DFT results

Boltzmann equation in r2SCAN predicts that CuMg2GaSe4 (copper magnesium gallium selenide) [I-4, tetragonal] (temperature: 300, grain: 20) has an average κ_L at 300 K (BTE, r2SCAN) of 6.48 W/mK, a lowest directional κ_L at 300 K (r2SCAN, phonon BTE) of 6.44 W/mK, a ratio of maximum to minimum directional lattice thermal conductivity at 300 K from the Boltzmann transport equation with the r2SCAN functional of 1.01, a ⟨Γ/ω⟩ (phonon BTE, r2SCAN, 300 K) of 1.40 %, a wave-like tunneling fraction of the lattice thermal conductivity at 300 K from the Boltzmann transport equation with r2SCAN of 2.00 % and an isotropically averaged lattice contribution to the thermal conductivity for a crystallite size of 20 nm at 300 K (DFT, r2SCAN) of 1.6 W/mK.

Boltzmann equation in r2SCAN+rVV10 predicts that CsHoTe2 (cesium holmium telluride) [R-3m, rhombohedral] (temperature: 300) has an average κ_L at 300 K (BTE, r2SCAN) of 2.17 W/mK, a κ_lat along the lowest-conductivity axis (T = 300 K, r2SCAN+rVV10) of 1.93 W/mK, a lattice thermal conductivity anisotropy κ_max/κ_min at 300 K (dispersion-corrected r2SCAN) of 1.19, a mean fractional phonon linewidth ⟨Γ/ω⟩ at T = 300 K from vdW-corrected r²SCAN of 1.5 % and a wave-like tunneling fraction of the lattice thermal conductivity at 300 K from the Boltzmann transport equation with r2SCAN of 3.00 %.

Boltzmann equation in r2SCAN+rVV10 gives lanthanum oxybromide [P4/nmm, tetragonal] (temperature: 300) an average κ_L at 300 K (BTE, r2SCAN) of 5.71 W/mK, a lowest directional κ_L at 300 K (r2SCAN, phonon BTE) of 2.23 W/mK, a ratio of maximum to minimum directional lattice thermal conductivity at 300 K from the Boltzmann transport equation with the r2SCAN functional of 3.34, a ⟨Γ/ω⟩ (phonon BTE, r2SCAN, 300 K) of 1.60 % and a wave-like tunneling fraction of the lattice thermal conductivity at 300 K from the Boltzmann transport equation with r2SCAN of 2.20 %.

Boltzmann equation in r2SCAN predicts that stannite-type GaZn2CuSe4 has an average κ_L at 300 K (BTE, r2SCAN) of 9.42 W/mK, a lowest directional κ_L at 300 K (r2SCAN, phonon BTE) of 9.17 W/mK, a ratio of maximum to minimum directional lattice thermal conductivity at 300 K from the Boltzmann transport equation with the r2SCAN functional of 1.08, a ⟨Γ/ω⟩ (phonon BTE, r2SCAN, 300 K) of 1.38 % and a wave-like tunneling fraction of the lattice thermal conductivity at 300 K from the Boltzmann transport equation with r2SCAN of 1.86 %.

Boltzmann equation in r2SCAN+D4 predicts that AlGeSe3 [R-3] (temperature: 300) has an average κ_L at 300 K (BTE, r2SCAN) of 6.37 W/mK, a lowest directional κ_L at 300 K (r2SCAN, phonon BTE) of 1.53 W/mK, a lattice thermal conductivity anisotropy κ_max/κ_min at 300 K (dispersion-corrected r2SCAN) of 5.7, a mean fractional phonon linewidth ⟨Γ/ω⟩ at T = 300 K from vdW-corrected r²SCAN of 1.9 % and a wave-like tunneling fraction of the lattice thermal conductivity at 300 K from the Boltzmann transport equation with r2SCAN of 3.00 %.

Boltzmann equation in r2SCAN predicts that TiSi2O6 [C2, monoclinic] (temperature: 300) has an average κ_L at 300 K (BTE, r2SCAN) of 2.94 W/mK, a lattice thermal conductivity along the least conductive direction at 300 K (r2SCAN) of 2.62 W/mK, a ratio of maximum to minimum directional lattice thermal conductivity at 300 K from the Boltzmann transport equation with the r2SCAN functional of 1.34, a ⟨Γ/ω⟩ (phonon BTE, r2SCAN, 300 K) of 3.40 % and a wave-like tunneling fraction of the lattice thermal conductivity at 300 K from the Boltzmann transport equation with r2SCAN of 13.40 %.

Boltzmann equation in r2SCAN gives ZnCu2GeTeS3 [P1, triclinic] (temperature: 300) an average κ_L at 300 K (BTE, r2SCAN) of 6.38 W/mK, a lattice thermal conductivity along the least conductive direction at 300 K (r2SCAN) of 6.03 W/mK, a ratio of maximum to minimum directional lattice thermal conductivity at 300 K from the Boltzmann transport equation with the r2SCAN functional of 1.10, a ⟨Γ/ω⟩ (phonon BTE, r2SCAN, 300 K) of 2.78 % and a wave-like tunneling fraction of the lattice thermal conductivity at 300 K from the Boltzmann transport equation with r2SCAN of 1.71 %.

Boltzmann equation in r2SCAN+rVV10 predicts that AgZn2InTe4 (silver zinc indium telluride) [I-42m, tetragonal] (temperature: 300, grain: 20) has an average κ_L at 300 K (BTE, r2SCAN) of 3.62 W/mK, a lowest directional κ_L at 300 K (r2SCAN, phonon BTE) of 3.34 W/mK, a ratio of maximum to minimum directional lattice thermal conductivity at 300 K from the Boltzmann transport equation with the r2SCAN functional of 1.13, a ⟨Γ/ω⟩ (phonon BTE, r2SCAN, 300 K) of 1.80 %, a wave-like tunneling fraction of the lattice thermal conductivity at 300 K from the Boltzmann transport equation with r2SCAN of 2.40 % and a κ_l,avg at T = 300 K and grain size d = 20 nm from r²SCAN Boltzmann transport calculations of 1.12 W/mK.

Boltzmann equation in r2SCAN predicts that AgGaAl4S8 [F-43m] (temperature: 300) has an average κ_L at 300 K (BTE, r2SCAN) of 3.04 W/mK, a lattice thermal conductivity along the least conductive direction at 300 K (r2SCAN) of 3.04 W/mK, a κ_ph anisotropy (most conductive over least conductive direction) at T = 300 K in r2SCAN of 1, a mean relative phonon linewidth at 300 K (r2SCAN) of 2.2 % and a wave-like tunneling fraction of the lattice thermal conductivity at 300 K from the Boltzmann transport equation with r2SCAN of 11.57 %.

Boltzmann equation in r2SCAN predicts that Al3AsSe3 [Cm] (temperature: 300, grain: 1) has an average κ_L at 300 K (BTE, r2SCAN) of 11.40 W/mK, a lowest directional κ_L at 300 K (r2SCAN, phonon BTE) of 7.49 W/mK, a ratio of maximum to minimum directional lattice thermal conductivity at 300 K from the Boltzmann transport equation with the r2SCAN functional of 2.28, a ⟨Γ/ω⟩ (phonon BTE, r2SCAN, 300 K) of 0.68 %, a wave-like tunneling fraction of the lattice thermal conductivity at 300 K from the Boltzmann transport equation with r2SCAN of 0.45 % and a κ_l,avg at T = 300 K and grain size d = 1 nm from r²SCAN Boltzmann transport calculations of 0.535 W/mK.

Boltzmann equation in r2SCAN+rVV10 predicts that AgIn2AsTe2 [Cc] (temperature: 300) has an average κ_L at 300 K (BTE, r2SCAN) of 1.91 W/mK, a lowest directional κ_L at 300 K (r2SCAN, phonon BTE) of 1.78 W/mK, a ratio of maximum to minimum directional lattice thermal conductivity at 300 K from the Boltzmann transport equation with the r2SCAN functional of 1.20, a ⟨Γ/ω⟩ (phonon BTE, r2SCAN, 300 K) of 3.30 % and a wave-like tunneling fraction of the lattice thermal conductivity at 300 K from the Boltzmann transport equation with r2SCAN of 5.43 %.

Boltzmann equation in r2SCAN predicts that Sc2InO (scandium indium oxide) [P63/mmc, hexagonal] (temperature: 300, grain: 20) (remark: without scattering by electrons; metallic, and in good metals electrons carry most of the heat; the lattice part leaves out scattering by electrons, so may be too high) has an average κ_L at 300 K (BTE, r2SCAN) of 9.94 W/mK, a lowest directional κ_L at 300 K (r2SCAN, phonon BTE) of 7.29 W/mK, a ratio of maximum to minimum directional lattice thermal conductivity at 300 K from the Boltzmann transport equation with the r2SCAN functional of 1.55 and an isotropically averaged lattice contribution to the thermal conductivity for a crystallite size of 20 nm at 300 K (DFT, r2SCAN) of 4.23 W/mK.

In experiments on SrO (Fm-3m), the thermal conductivity is 11 W/(m K) (rocksalt, 270 K). Boltzmann equation in r2SCAN gives rock-salt SrO [Fm-3m] (temperature: 300) an average κ_L at 300 K (BTE, r2SCAN) of 13.35 W/mK, a lowest directional κ_L at 300 K (r2SCAN, phonon BTE) of 13.35 W/mK, a ratio of maximum to minimum directional lattice thermal conductivity at 300 K from the Boltzmann transport equation with the r2SCAN functional of 1.00, a mean relative phonon linewidth at 300 K (r2SCAN) of 2.9 % and a relative coherence contribution to the lattice thermal conductivity at 300 K (r2SCAN) of 0.83 %.

Boltzmann equation in r2SCAN+rVV10 predicts that Mo2O3 [P4/mbm] (temperature: 300, grain: 20) (remark: without scattering by electrons; metallic, and in good metals electrons carry most of the heat; the lattice part leaves out scattering by electrons, so may be too high) has an average κ_L at 300 K (BTE, r2SCAN) of 14.15 W/mK, a lowest directional κ_L at 300 K (r2SCAN, phonon BTE) of 10.10 W/mK, a ratio of maximum to minimum directional lattice thermal conductivity at 300 K from the Boltzmann transport equation with the r2SCAN functional of 2.20 and an average κ_lat (r2SCAN+vdW, 300 K, grain size 20 nm) of 4.89 W/mK.

Boltzmann equation in r2SCAN gives MgHgSe2 [I-42d] (temperature: 300) an average κ_L at 300 K (BTE, r2SCAN) of 0.75 W/mK, a lowest directional κ_L at 300 K (r2SCAN, phonon BTE) of 0.71 W/mK, a ratio of maximum to minimum directional lattice thermal conductivity at 300 K from the Boltzmann transport equation with the r2SCAN functional of 1.17, a mean relative phonon linewidth at 300 K (r2SCAN) of 5.3 % and a wave-like tunneling fraction of the lattice thermal conductivity at 300 K from the Boltzmann transport equation with r2SCAN of 14.69 %.

Boltzmann equation in r2SCAN predicts that ZnHfN2 (zinc hafnium nitride) [Pna21, orthorhombic] (temperature: 300, grain: 20) has an average κ_L at 300 K (BTE, r2SCAN) of 16.15 W/mK, a lowest directional κ_L at 300 K (r2SCAN, phonon BTE) of 14.81 W/mK, a ratio of maximum to minimum directional lattice thermal conductivity at 300 K from the Boltzmann transport equation with the r2SCAN functional of 1.17, a ⟨Γ/ω⟩ (phonon BTE, r2SCAN, 300 K) of 0.82 %, a wave-like tunneling fraction of the lattice thermal conductivity at 300 K from the Boltzmann transport equation with r2SCAN of 1.21 % and an isotropically averaged lattice contribution to the thermal conductivity for a crystallite size of 20 nm at 300 K (DFT, r2SCAN) of 4.73 W/mK.

Boltzmann equation in r2SCAN gives Zn3BeSe4 (zinc beryllium selenide) [I-42m, tetragonal] (temperature: 300) an average κ_L at 300 K (BTE, r2SCAN) of 15.16 W/mK, a lattice thermal conductivity along the least conductive direction at 300 K (r2SCAN) of 14.6 W/mK, a ratio of maximum to minimum directional lattice thermal conductivity at 300 K from the Boltzmann transport equation with the r2SCAN functional of 1.06, a ⟨Γ/ω⟩ (phonon BTE, r2SCAN, 300 K) of 0.67 % and a wave-like tunneling fraction of the lattice thermal conductivity at 300 K from the Boltzmann transport equation with r2SCAN of 0.71 %.

Boltzmann equation in r2SCAN predicts that CuPS [Pnma, orthorhombic] (remark: without scattering by electrons) has an average κ_L at 300 K (BTE, r2SCAN) of 9.97 W/mK.

Boltzmann equation in r2SCAN predicts that MgZn3O4 [Pmn21] (temperature: 300) has an average κ_L at 300 K (BTE, r2SCAN) of 27.96 W/mK, a lattice thermal conductivity along the least conductive direction at 300 K (r2SCAN) of 26.5 W/mK, a ratio of maximum to minimum directional lattice thermal conductivity at 300 K from the Boltzmann transport equation with the r2SCAN functional of 1.15, a ⟨Γ/ω⟩ (phonon BTE, r2SCAN, 300 K) of 1.02 % and a wave-like tunneling fraction of the lattice thermal conductivity at 300 K from the Boltzmann transport equation with r2SCAN of 0.95 %.

Boltzmann equation in r2SCAN gives CaY2O4 (calcium yttrium oxide) [Pnma, orthorhombic] (temperature: 300) an average κ_L at 300 K (BTE, r2SCAN) of 3.10 W/mK, a lowest directional κ_L at 300 K (r2SCAN, phonon BTE) of 2.18 W/mK, a ratio of maximum to minimum directional lattice thermal conductivity at 300 K from the Boltzmann transport equation with the r2SCAN functional of 2.15, a mean relative phonon linewidth at 300 K (r2SCAN) of 3.7 % and a wave-like tunneling fraction of the lattice thermal conductivity at 300 K from the Boltzmann transport equation with r2SCAN of 19.25 %.

Boltzmann equation in r2SCAN gives ZrSnO4 (zirconium tin oxide) [P2/c, monoclinic] (temperature: 300, grain: 20) an average κ_L at 300 K (BTE, r2SCAN) of 12.77 W/mK, a lowest directional κ_L at 300 K (r2SCAN, phonon BTE) of 10.26 W/mK, a ratio of maximum to minimum directional lattice thermal conductivity at 300 K from the Boltzmann transport equation with the r2SCAN functional of 1.41, a ⟨Γ/ω⟩ (phonon BTE, r2SCAN, 300 K) of 1.33 %, a wave-like tunneling fraction of the lattice thermal conductivity at 300 K from the Boltzmann transport equation with r2SCAN of 2.94 % and an isotropically averaged lattice contribution to the thermal conductivity for a crystallite size of 20 nm at 300 K (DFT, r2SCAN) of 4.95 W/mK.

Boltzmann equation in r2SCAN predicts that Sr2Al2SiO7 [Cmm2] (temperature: 300) has an average κ_L at 300 K (BTE, r2SCAN) of 3.92 W/mK, a lowest directional κ_L at 300 K (r2SCAN, phonon BTE) of 3.50 W/mK, a ratio of maximum to minimum directional lattice thermal conductivity at 300 K from the Boltzmann transport equation with the r2SCAN functional of 1.18, a mean relative phonon linewidth at 300 K (r2SCAN) of 1.8 % and a wave-like tunneling fraction of the lattice thermal conductivity at 300 K from the Boltzmann transport equation with r2SCAN of 14.39 %.

Boltzmann equation in r2SCAN+rVV10 predicts that Ba3ZnO4 (barium zinc oxide) [Pnma, orthorhombic] (temperature: 300) has an average κ_L at 300 K (BTE, r2SCAN) of 0.88 W/mK, a κ_lat along the lowest-conductivity axis (T = 300 K, r2SCAN+rVV10) of 0.80 W/mK, a ratio of maximum to minimum directional lattice thermal conductivity at 300 K from the Boltzmann transport equation with the r2SCAN functional of 1.28, a ⟨Γ/ω⟩ (phonon BTE, r2SCAN, 300 K) of 7.40 % and a wave-like tunneling fraction of the lattice thermal conductivity at 300 K from the Boltzmann transport equation with r2SCAN of 53.00 %.

Boltzmann equation in r2SCAN+rVV10 gives Cd4BeIn2Te8 (cadmium beryllium indium telluride) [I-4m2, tetragonal] (temperature: 300) an average κ_L at 300 K (BTE, r2SCAN) of 2.78 W/mK, a lowest directional κ_L at 300 K (r2SCAN, phonon BTE) of 2.66 W/mK, a ratio of maximum to minimum directional lattice thermal conductivity at 300 K from the Boltzmann transport equation with the r2SCAN functional of 1.13, a ⟨Γ/ω⟩ (phonon BTE, r2SCAN, 300 K) of 1.75 % and a wave-like tunneling fraction of the lattice thermal conductivity at 300 K from the Boltzmann transport equation with r2SCAN of 3.12 %.